{"formula": "H_i close to the Si(110)–SiO2 boundary", "case": "3.4 Å into the Si from interface 2, bonded to 2 Si at charge +1, bonded to 1 Si at charge -1", "xc": "HSE06", "remark": "one site in one model; shallow levels aren't counted; its depth differs with its charge", "equilibrium charge state at EF = E_VBM of Si [e]": 1, "defect charge state with the Fermi level at the Si conduction band edge [e]": -1}